Simulation summary

Crystal, Symmetry, experiment, Functional, Remark, Result
Ga4C3, C2/m, -, DFT (PBEsol), doubtful: it relaxed to a cell whose proportions differ from the given one's by over 8%, photon energy at which the absorption coefficient reaches 10 μm⁻¹ 2.347 eV; reflectivity at 589 nm 35.84 %; optical constant n at 589 nm 3.970; imaginary refractive index (193 nm) 2.756
Mg2GaIn3O8, R3m, -, hybrid DFT (HSE06), -, photon energy at which the absorption coefficient reaches 10 μm⁻¹ 4.943 eV; reflectivity at 589 nm 8.585 %; optical constant n at 589 nm 1.829; imaginary refractive index (589 nm) 0.000; optical constant n at 193 nm 1.961; imaginary refractive index (193 nm) 0.303
2H-carborundum, -, "refractive index = 2.6686 (2H, at 500 nm)", mBJ, -, photon energy at which the absorption coefficient reaches 10 μm⁻¹ 5.777 eV; reflectivity at 589 nm 18.65 %; optical constant n at 589 nm 2.520; imaginary refractive index (589 nm) 0.000; optical constant n at 193 nm 3.824; imaginary refractive index (193 nm) 0.597
Cu2HfSeS2, P21/m, -, DFT (PBEsol), -, photon energy at which the absorption coefficient reaches 10 μm⁻¹ 1.778 eV; reflectivity at 589 nm 40.71 %; optical constant n at 589 nm 4.019; imaginary refractive index (589 nm) 1.387; optical constant n at 193 nm 2.050; imaginary refractive index (193 nm) 1.679
K2Ag2TiS4, P1, -, mBEEF, -, photon energy at which the absorption coefficient reaches 10 μm⁻¹ 2.312 eV; reflectivity at 589 nm 21.00 %; optical constant n at 589 nm 2.650; imaginary refractive index (589 nm) 0.311; optical constant n at 193 nm 1.817; imaginary refractive index (193 nm) 1.056
Zn4AsP7, P1, -, B1WC, -, photon energy at which the absorption coefficient reaches 10 μm⁻¹ 3.001 eV; reflectivity at 589 nm 27.62 %; optical constant n at 589 nm 3.215; imaginary refractive index (589 nm) 0.000; optical constant n at 193 nm 2.529; imaginary refractive index (193 nm) 2.639
Ag2ZnZrSe4, Fmm2, -, SG4, -, photon energy at which the absorption coefficient reaches 10 μm⁻¹ 2.029 eV; reflectivity at 589 nm 37.55 %; optical constant n at 589 nm 4.049; imaginary refractive index (589 nm) 0.664; optical constant n at 193 nm 1.903; imaginary refractive index (193 nm) 1.491
Ag4Cd2SiGeS8, Pm, -, DFT (r2SCAN), -, photon energy at which the absorption coefficient reaches 10 μm⁻¹ 3.118 eV; reflectivity at 589 nm 21.18 %; optical constant n at 589 nm 2.694; imaginary refractive index (589 nm) 0.160; optical constant n at 193 nm 2.274; imaginary refractive index (193 nm) 1.581